Simulation summary

## CpH adsorbed on α-cristobalite SiO2(101) with 4.9 single silanols per nm², coverage 0.61 × 10¹⁴ cm⁻², molecular state
HSE06-D3//r2SCAN+rVV10 results
remark: the same calculation in r2SCAN+rVV10 missed its lab check
Ead (negative values indicate attraction to the surface): -0.59 eV

## H/Si(001)-(2×1) with one subsurface C atom under the active site, reaction GeH4(g) + H* → GeH3* + H2(g) (exchange with a surface group; the molecule's Ge atom gives one of its own H atoms to the leaving group, and takes the surface's) at a surface Si atom, A = 2.36 nm² per surface cell
HSE06-D3(BJ)//r2SCAN+rVV10 results
remark: not checked against measurements
binding energy before reaction (negative if bound): -0.31 eV
energy of the separated products relative to the separated reactants: -0.37 eV
energy of reaction from isolated reactants to adsorbed products, before any product desorbs: -0.43 eV
E_des of the gaseous product: 0.06 eV

## hcp Ru (P63/mmc)
TASK results
remark: not checked against measurements
(ρ₀λ)_a, constant mean free path: 5.01 ×10⁻¹⁶ Ω m²
ρλ along the c axis at constant λ: 3.74 ×10⁻¹⁶ Ω m²
(ρ₀λ)_avg, average over transport directions, constant mean free path: 4.50 ×10⁻¹⁶ Ω m²

## amorphous Si4O5N2, reaction Si-N + HF → Si-F + H-N of one molecule with one Si-N bond, at one 1.62 Å bond picked for a low transition state, with the attacked Si bonded to 4 N, and the leaving N to 2 Si at an angle of 142° to the bond
r2SCAN+rVV10 results
remark: a learned potential made the glass
calculated zone-centre energy gap of the cell prior to the molecule's arrival: 3.99 eV
calculated zone-center band gap of the supercell with the intact molecule next to the reaction site: 4.36 eV

## rutile cell of 8 TiO2 formula units with substitution of 2 In for Ti and 2 Cl for O, lowest arrangement found, stress-free, space group Imma
r2SCAN+rVV10 results
remark: not checked against measurements
In-site ECoN: 5.5
maximum displacement of indium atoms from their ideal sites: 0.00 Å
maximum displacement of oxygen atoms from their ideal sites: 0.27 Å
maximum displacement of chlorine atoms from their ideal sites: 0.17 Å

## adlayer of atomic Si on Si-terminated tetragonal WSi2(112), in-plane cell area 1.24 nm²
r2SCAN+rVV10//rev-vdW-DF2 results
remark: not checked against measurements; the surface itself rearranges; lies above a mixture of thinner and denser layers in rev-vdW-DF2
E_f per adsorbate at 9.6 nm⁻² (average, referenced to SiH4(g) and H2(g)): 0.09 eV

## Ni/Si-terminated NiSi(111) with adsorbed SiI3CH2CHCH2
detailed balance with unit sticking on r2SCAN+rVV10//rev-vdW-DF2 results
remark: the same calculation in rev-vdW-DF2 missed its lab check on binding energies
log10 k_des (s⁻¹) at 200 °C: -2.1
log10 k_des (s⁻¹) at 300 °C: 1.8
log10 k_des (s⁻¹) at 400 °C: 4.5

## dissociative attachment process e + FNO → O⁻ + NF in the gas phase
B2GP-PLYP-D3(BJ)//ωB97X-D3(BJ) results
remark: not checked against measurements
thermodynamic threshold energy at 0 K: 4.24 eV

## amorphous indium-gallium oxide (1:2 In:Ga), O atom (bonded to 1 In and 2 Ga at 1.81 to 2.13 Å) (the lower in coupling of 2 such), no defects, quench #1
LAK on r2SCAN geometries results
remark: such values missed their lab check; a learned potential made the glass
¹⁷O quadrupole coupling C_Q (eQV_zz/h): 4.08 MHz

## Ta2Si (I4/mcm, tetragonal), 0.2 at% Ta above stoichiometry
r2SCAN + transition-state theory with r2SCAN vibrations results
remark: this method missed its lab check on diffusion in compounds; a lower path may exist
local Arrhenius slope −kB ∂ln D/∂(1/T) at 300 °C for net-transport, non-tracer D of whole formula units along c: 2.50 eV
log10[Df.u. (cm² s⁻¹)] for net mass transport, not tracer diffusion, at 100 °C, ∥ c: -37.2
log10[Df.u. (cm² s⁻¹)] for net mass transport, not tracer diffusion, at 300 °C, ∥ c: -25.4
log10[Df.u. (cm² s⁻¹)] for net mass transport, not tracer diffusion, at 400 °C, ∥ c: -22.1
pre-exponential term of the formula-unit diffusion coefficient for net transport in the c direction (not a tracer diffusivity): 0.0004 cm²/s
c-axis activation volume for net diffusive transport of whole formula units (not tracer diffusion): 0.29 atomic volumes

## one He atom on free-standing graphene with a six-atom hole (one ring)
rev-vdW-DF2 on r2SCAN+rVV10 geometries results
remark: r2SCAN+rVV10 missed its lab check on the few such cases measured; partly strain, at r2SCAN+rVV10's lattice constant
relative energy of the membrane-crossing TS (free gas + sheet = 0): 0.137 eV
penetration barrier relative to the physisorption minimum: 0.156 eV

## B-Ta2O5 (C2/c, monoclinic), Al incorporated on the Ta sublattice
r2SCAN with HSE06 band edges results
remark: such peaks were too low in GaN
emission peak energy for radiative electron capture in charge state -1: 1.68 eV

## a free-standing (001) film of 6 cation layers cut from polar orthorhombic (Pca21) HfO2, polar axis c, 1×2 cell, with 2 × (OH⁻ added on the positive face and H⁺ added on the negative face), doped with 1 Al for Hf and 1 interstitial H per 52 Å² cell, dopants in the outermost cation layer at the polarization's negative face
one-shot HSE06 on r2SCAN+rVV10 orbitals and geometries results
remark: the same calculation in r2SCAN+rVV10 missed its lab check
segregation energy E_seg relative to the slab centre (negative = favourable): -1.595 eV per Al

## B3-type AlN with cation-site occupancies of 16.7% Ca and 16.7% Hf, cell and ions relaxed to zero stress, single Al32Ca8Hf8N48 SQS cell
GGA-PBEsol results
remark: not checked against measurements
ΔE vs. wurtzite (B4): 69.8 meV per formula unit

## parallel bilayer of SnS2 on HfS2 in AbC CaB stacking, registry given bottom first, anions in caps, strained to a shared lattice constant a
rev-vdW-DF2 results
remark: not checked against measurements
ΔV (top vacuum − bottom vacuum): 90.2 mV

## lone silver atom on a free-standing one-layer 1H-MoSe2 membrane with a small pore of two neighbouring missing Se columns
r2SCAN+rVV10 results
remark: not checked against measurements; leaving the opening costs more
penetration barrier through the sheet from the landing site: 1.07 eV
penetration barrier through the sheet from the most stable site: 1.25 eV

## the gas-phase dissociation RhF(OH)⁺ → Rh(OH) + F⁺
ωB97M-V//ωB97X-D3(BJ) results
remark: not checked against measurements
0 K dissociation energy: 11.82 eV

## hexagonal GaN, B incorporated on the Ga sublattice neighboring a N vacancy defect, charge +3, atom: Ga with 3 N at 1.86 to 1.87 Å, 2.3 Å from the defect
HSE06 ΔSCF on r2SCAN geometries results
remark: such values missed their lab check, which had only other elements
ΔEB(Ga 2p) relative to the perfect crystal: 2.02 eV

## M-phase (P21/c) ZrO2 (-111) film with 5 layers of metal ions and vacuum on both sides, surface loading of 1 H2O for every 44 Å² of each face
r2SCAN+rVV10 results
remark: not checked against measurements
avg. bond length of surface O (CN = 3): 2.14 Å
average q_Bader of surface O bound to 3 cations: -1.32 e
avg. bond length of surface O (CN = 4): 2.20 Å
average q_Bader of surface O bound to 4 cations: -1.35 e
average bond length d_avg between surface OH and its 2 coordinating cations: 2.25 Å
mean net Bader charge of OH bridging 2 cations at the surface: -0.70 e

## free pair of neutral tellurium and iodine atoms, lowest-energy state found, zero impact parameter, as a function of c.m. collision energy
scalar-relativistic ωB97M-V results
remark: not checked against measurements
distance of closest approach r0 at E = 1 eV: 2.146 Å
distance of closest approach r0 at E = 3 eV: 2.051 Å
distance of closest approach r0 at E = 10 eV: 1.861 Å
distance of closest approach r0 at E = 30 eV: 1.615 Å
distance of closest approach r0 at E = 100 eV: 1.297 Å
distance of closest approach r0 at E = 300 eV: 1.020 Å

## In2RhLi (Fm-3m, cubic), geometry optimized at the r²SCAN level
HSE06 + Boltzmann transport with a constant mean free path results
remark: not checked against measurements
transverse orbital magnetoresistance ratio averaged over three axes for field times mean free path of 100 T nm: 0.50 %
transverse orbital magnetoresistance ratio averaged over three axes for field times mean free path of 1000 T nm: 16 %
orbital LMR at B × MFP = 100 T nm (mean of three axes): 0.24 %
orbital LMR at B × MFP = 1000 T nm (mean of three axes): 9.5 %

## InSb (F-43m, cubic), 1/2[1-10](111) slip, shuffle-type slip, both in-plane axes elongated by 2%
r²SCAN results
remark: not checked against measurements
unstable SFE with out-of-plane relaxation only: 769 mJ/m²
normalized displacement at the GSFE curve maximum, with atoms relaxed only normal to the fault plane: 0.5
ideal shear strength (atoms relaxed only normal to the slip plane): 5.53 GPa

## elementary step Al(N(CH3)2)(Cp)* → Al(N(CH3)2)* + (Cp)* on the mixed Al/Ni termination of NiAl(110)
rev-vdW-DF2 results
remark: this method missed its lab check; no saddle was found on the path
barrier along the proposed path, relative to the adsorbed reactant: 0.96 eV

## free pair of neutral tellurium and mercury atoms, spin-polarized (unrestricted), lowest state found
scalar-relativistic r2SCAN results
net number of unpaired spins at a separation of 1.6 Å: 0.00
net number of unpaired spins at a separation of 1.8 Å: 0.00
net number of unpaired spins at a separation of 2 Å: 0.00
net number of unpaired spins at a separation of 2.2 Å: 0.00
net number of unpaired spins at a separation of 2.4 Å: 0.00
net number of unpaired spins at a separation of 2.6 Å: 2

## gaseous LuH2⁻, singlet, anion of: lutetium dihydride
ωB97X-D3(BJ) results
ZPVE: 0.181 eV

## MoO2Cl2 adsorbed on Mo/Si-terminated tetragonal MoSi2(110)
RPBE//rev-vdW-DF2 results
remark: the same calculation in rev-vdW-DF2 missed its lab check
adsorption energy, with more negative values meaning stronger binding: -1.93 eV
ΔE_form (ref. Mo(s), HCl(g), H2O(g), H2(g)): -2.67 eV

## Au (Fm-3m, cubic), [100] tensile deformation with full transverse and shear relaxation
r²SCAN results
remark: past the first instability in r2SCAN
separation of the neighboring gold atoms pulled apart most under tensile loading to 25% strain: 3.219 Å
separation of the neighboring gold atoms pulled apart most under tensile loading to 27.5% strain: 3.257 Å
separation of the neighboring gold atoms pulled apart most under tensile loading to 30% strain: 3.296 Å
separation of the neighboring gold atoms pulled apart most under tensile loading to 32.5% strain: 3.335 Å
separation of the neighboring gold atoms pulled apart most under tensile loading to 35% strain: 3.375 Å
separation of the neighboring gold atoms pulled apart most under tensile loading to 37.5% strain: 3.416 Å

## an O vacancy with added F near the interface of amorphous HfO2 on amorphous InGaZn4O7, 2.7 Å into the amorphous InGaZn4O7 from interface 1
r²SCAN results
remark: one site in one model; not checked against measurements
detachment energy of fluorine as a free atom, with the charge state staying at +1: 5.84 eV

## amorphous multicomponent oxide with In, Ga and Zn cations in a mole ratio of 5:1:6, Ga atom (neighbours O at 1.81, 1.85, 1.93, 1.95 and 2.09 Å; nearest metal In at 3.02 Å), no defects, quench #4
LAK ΔSCF on r2SCAN geometries results
remark: not checked against measurements; a learned potential made the glass
Ga 2p core-level shift (CLS) from the mean Ga binding energy in the pristine film: -0.19 eV

## am-InGaZnO4, Zn atom (with a share of the trapped electrons; neighbours O at 2.02, 2.04 and 2.05 Å; nearest metal In at 2.52 Å; 3.48 Å from the defect) at interstitial H (charge -1; as a hydroxyl; nearest metals Zn at 2.6 Å, Ga at 2.7 Å, In at 2.7 Å, Zn at 2.8 Å and Ga at 2.8 Å)
r²SCAN results
remark: not checked against measurements; a learned potential made the glass; metals trap two of the electrons, and in HSE06 such forms are almost never as stable as charge +1; without the cell's charged background, about 0.2 eV higher per unit of positive charge; with the core hole its sign may differ
initial-state Zn 1s core-level binding energy shift relative to the Zn average in the defect-free film: 0.96 eV
initial-state zinc 1s core-electron binding energy minus that of the same atom without the defect: 0.52 eV

## gas-phase electron-impact reaction e + Ir(O2CH) → Ir + O2CH⁺ + 2e with rearrangement of the cation
ωB97M-V//ωB97X-D3(BJ) results
remark: not checked against measurements; a ground state's spin is unsure
thermodynamic threshold energy at 0 K: 10.76 eV

## amorphous indium-gallium oxide (1:5 In:Ga), O atom (bonded to 3 Ga at 1.88 to 1.95 Å) (the higher in coupling of 2 such), no defects, quench #2
LAK on r2SCAN geometries results
remark: such values missed their lab check; a learned potential made the glass
¹⁷O quadrupole coupling C_Q (eQV_zz/h): 4.39 MHz